Simulation summary

According to r²SCAN+U+rVV10, Co1 F2 O2 (P2/c, monoclinic) has a stiffness coefficient c15 of 0.5 GPa.

At the r²SCAN+rVV10 level, Ag1 S3 Se1 Sn2 (R-3m, rhombohedral) shows a stiffness coefficient c33 of 32.0 GPa.